Calculated properties

Q: What does r2SCAN+rVV10 give for the reaction O-H* + MoCl5 → O-MoCl4* + HCl at a full inhibitor layer of benzotriazole (bound by benzotriazole + OH* → C6H4N3* + H2O; 2.1 per nm²), less one molecule per cell, on amorphous SiO2 surface with an OH density of 4.1 nm⁻² (1.45 nm² supercell) (remark: not checked against measurements; one patch of a glass that a learned potential made; the reference layer relaxed to a lower form; the slab has a lower form)?
A: The E_TS relative to the separated reactants is -0.16 eV, the barrier height measured from the adsorbed state is 0.83 eV, the transition-state energy difference between the inhibited and uninhibited surfaces (inhibited − uninhibited, each at its best site) is 0.26 eV, the E(adsorbed products) − E(separated reactants) is -0.24 eV and the ΔE, separated reactants → separated products is 0.06 eV.

Task: estimate the HSE06-D3(BJ)//r2SCAN+rVV10 result for the reaction [C4H11N]* + HfCl4 → [C4H11N]·HfCl4 at a full inhibitor layer of butylamine (bound by BuNH2 → C4H11N*; 1.7 per nm²), less one molecule per cell, on non-crystalline Si3N4 with 4.3 surface NH2 and 4.3 surface NH per square nanometer (1.16 nm² supercell) (remark: not checked against measurements; its edge-sharing tetrahedra may be unusually reactive; one patch of a glass that a learned potential made; the reference layer relaxed to a lower form; the slab has a lower form).
Answer: E_TS relative to the separated reactants -0.58 eV, barrier height measured from the adsorbed state 2.36 eV, E(adsorbed products) − E(separated reactants) -0.72 eV and ΔE, separated reactants → separated products 0.79 eV

Task: estimate the ωB97M-V//r2SCAN+rVV10 result for the reaction Mo(CO)6 → Mo(CO)5* + CO at a full inhibitor layer of 2,2,6,6-tetramethyl-3,5-heptanedione (enol) (bound by Hthd + OH* → C11H19O2* + H2O; 1.8 per nm²), less one molecule per cell, on amorphous Al2O3 surface with an OH density of 7.2 nm⁻² (1.11 nm² supercell) (remark: not checked against measurements; one patch of a glass that a learned potential made; the slab has a lower form).
Answer: E_TS relative to the separated reactants 0.43 eV, barrier height measured from the adsorbed state 1.23 eV, E(adsorbed products) − E(separated reactants) -0.39 eV and ΔE, separated reactants → separated products -0.16 eV

Q: What does r2SCAN+rVV10 give for the reaction MoCl5 → MoCl4* + Cl* at a full inhibitor layer of bis(dimethylamino)dimethylsilane (bound by SiMe2(NMe2)2 → SiC6H17N2* + ½ H2; 1.9 per nm²) on clean Ru(0001) surface (1.57 nm² supercell) (remark: not checked against measurements; an unconfirmed saddle; the inhibitors move aside, over an unknown barrier)?
A: The E_TS relative to the separated reactants is -4.65 eV and the transition-state energy difference between the inhibited and uninhibited surfaces (inhibited − uninhibited, each at its best site) is 1.17 eV.

Q: What does rev-vdW-DF2//r2SCAN+rVV10 give for the reaction Hf(NEtMe)4 → C12H31HfN4* + H* (by C-H scission; Hf(NEtMe)4 = tetrakis(ethylmethylamido)hafnium) at a full inhibitor layer of butanethiol (bound by BuSH → C4H9* + S* + ½ H2; 2.7 per nm²) on clean W(110) surface (1.48 nm² supercell) (remark: not checked against measurements; the inhibitors move aside, over an unknown barrier)?
A: The E_TS relative to the separated reactants is 0.19 eV and the transition-state energy difference between the inhibited and uninhibited surfaces (inhibited − uninhibited, each at its best site) is 3.02 eV.

Q: What does ωB97M-V//r2SCAN+rVV10 give for the reaction [C6H5N]H* + HfCp(NMe2)3 → [C6H5N]Hf(C5H5)(NMe2)2* + HNMe2 (HfCp(NMe2)3 = (cyclopentadienyl)tris(dimethylamido)hafnium) at a full inhibitor layer of aniline (bound by aniline + OH* → C6H6N* + H2O; 4.2 per nm²), less one molecule per cell, on amorphous HfO2 surface with an OH density of 6.7 nm⁻² (1.19 nm² supercell) (remark: not checked against measurements; an unconfirmed saddle; one patch of a glass that a learned potential made)?
A: The E_TS relative to the separated reactants is 0.65 eV and the barrier height measured from the adsorbed state is 1.59 eV.